GFN1-xTB (tight binding) gives Ga6AlN2As5 (space group Cm) a volume of 20.0 Å³ per atom. PBEsol+U gives LaCo2Ge2 (space group I4/mmm) a volume of 16.5 Å³ per atom.